Calculated properties

atomic O adsorbed on Ru(0001) precovered with 1.3 cod per nm², 1.59 nm² cell, cod: 1,5-cyclooctadiene by rev-vdW-DF2 (remark: this method missed its lab check on clean surfaces; the clean surface's cell may differ in width) => adsorption energy penalty vs. the clean surface (positive = weaker binding) 0.05 eV